DFT results

r2SCAN ΔSCF predicts that an O atom (of a hydroxyl; neighbours In at 2.19 Å (which has 5 O), In at 2.30 Å (6 O); H at 0.970 Å; 0.97 Å from the defect) at interstitial H (charge -1; as a hydroxyl; nearest metals In at 2.5 Å, In at 2.7 Å, Ga at 2.9 Å, In at 3.0 Å and Ga at 3.0 Å) in amorphous InGaZnO4 of low density (5.53 g/cm³) (remark: a learned potential made the glass; it may ionize in a larger cell; metals trap two of the electrons, and in HSE06 such forms are almost never as stable as charge +1; without the cell's charged background, about 0.2 eV higher per unit of positive charge) has a XPS chemical shift ΔEb of the O 1s level relative to its mean in the defect-free film of 0.54 eV. HSE06 ΔSCF on r2SCAN geometries predicts that a vacancy of Si next to interstitial H in Si2N2O (Cmc21) (charge -3, atom: O with 1 H at 1.00 Å and 1 Si at 1.59 Å, 1.0 Å from the defect) (remark: such values missed their lab check) has an O 1s BE shift vs. pristine crystal of -2.54 eV.